First-principles data

[harmonic transition-state theory on RPBE//rev-vdW-DF2] decomposition of SiH3CH3* to CH3* + SiH3* on the (100) face of CoSi terminated by both cobalt and silicon and carrying 20.5 Co adatoms per square nanometer, supercell area of 1.17 nm² (remark: an adsorbed state may be short-lived; the path may rise further; only an estimate, as no saddle converged; further bonds break past the saddle): lg(k_rev/s⁻¹) at 300 °C, site-normalised, unit coverages = 7.0
[B2GP-PLYP-D3(BJ)//ωB97X-D3(BJ)] gas-phase dissociative ionization e⁻ + S(OH)(OtBu) → S(OH) + OtBu⁺ (rearranged) + 2 e⁻ (remark: not checked against measurements): 0 K thermochemical limit for the reaction = 8.60 eV
[optB88-vdW//rev-vdW-DF2] SiBr2/HfSi(210) (Si termination, lattice parameters b < c < a) (remark: the same calculation in rev-vdW-DF2 missed its lab check on binding energies; some starts fell apart, so it may be short-lived): ΔG_ads (harmonic approximation, 200 °C, 10 Pa) = -1.55 eV, ΔG_ads (harmonic approximation, 300 °C, 10 Pa) = -1.29 eV, ΔG_ads (harmonic approximation, 400 °C, 10 Pa) = -1.04 eV
[r2SCAN meta-GGA] CaO [Fm-3m]: q_Bader(Ca), 6-fold O-coordinated site = 1.52 e, q_Bader(O), 6-fold Ca-coordinated site = -1.52 e